First-principles data

Crystal & System & Method & Remark & Polar displacement of the metals along the metal-oxygen chain axis [Å] \\
\hline
2D NbOBr2 (monolayer, NbOI2 prototype) & biaxial strain of -2%, optimized from a polar starting geometry & r2SCAN meta-GGA & the same calculation in r2SCAN+rVV10 missed its lab check; it has no polar well & 0.023 \\